Simulation summary

Crystal & Symmetry & Case & Method & Remark & Result \\
\hline
L11 PtPd & R-3m & (11-20) surface, 7.0 Å film & DFT-LDA & - & density of states within about 0.2 eV of the Fermi level 1.948 states/eV per atom \\
FeB-type titanium monosilicide & - & (010) facet, 7.3 Å thick film & DFT (PBE) & - & density of states within about 0.2 eV of the Fermi level 0.688 states/eV per atom \\
tetragonal LaC2 & I4/mmm & (100) surface, 3.9 Å film & r2SCAN+D3(BJ) & - & density of states within about 0.2 eV of the Fermi level 0.321 states/eV per atom \\
Fe2CuNi & P4/mmm & - & vdW-DF-cx & - & density of states within about 0.2 eV of the Fermi level 0.805 states/eV per atom; mean Fermi velocity 3.540 10⁵ m/s; spin polarisation near the Fermi level -55.32 %; largest spin moment on one atom 2.623 μB \\
GaInNSb & R3m & (11-20) facet, 5.8 Å thick film & DFT-LDA & doubtful & density of states within about 0.2 eV of the Fermi level 0.149 states/eV per atom \\
SnSrP & - & (100) film, ca. 9 Å thick, in the ordered crystal's own setting, outermost Sn sites occupied by Al & DFT (r2SCAN) & doubtful & density of states within about 0.2 eV of the Fermi level 0.265 states/eV per atom \\
Cu3Ni & C2/m & - & DFT-LDA & - & density of states within about 0.2 eV of the Fermi level 0.506 states/eV per atom; mean Fermi velocity 5.156 10⁵ m/s \\
ZrTiN2 & P4/mmm & (110) surface, 8.8 Å film & LDA (VWN) & - & density of states within about 0.2 eV of the Fermi level 0.463 states/eV per atom \\
Ti & - & (0001) film, about 12 Å thick, with Ta for the outermost Ti & DFT (PBEsol) & - & density of states within about 0.2 eV of the Fermi level 1.083 states/eV per atom \\
4H-metallic silver & - & (0001) facet, 4.8 Å thick film & DFT (PBE) & doubtful & density of states within about 0.2 eV of the Fermi level 0.300 states/eV per atom \\
molybdenum diphosphide & C2/m & (100) facet, 14.7 Å thick film & DFT (PBEsol) & - & density of states within about 0.2 eV of the Fermi level 0.341 states/eV per atom \\
NiH & Fm-3m & - & revPBE & doubtful & density of states within about 0.2 eV of the Fermi level 0.454 states/eV per atom \\